First-principles data

We ran r2SCAN on Zr$_3$TiN$_5$ (Cm) and found that its atomic volume is 12.5 Å³/atom. When Y$_3$V$_4$Ni$_2$ (Fddd) is calculated with r2SCAN, the atomic volume is 18.4 Å³/atom. We ran r2SCAN+U on Cu$_2$Ni$_7$O$_{12}$ (C2/m) and found that its atomic volume is 10.0 Å³/atom. When GeMo$_2$N$_4$ (Aea2) is calculated with r2SCAN, the atomic volume is 11.5 Å³/atom.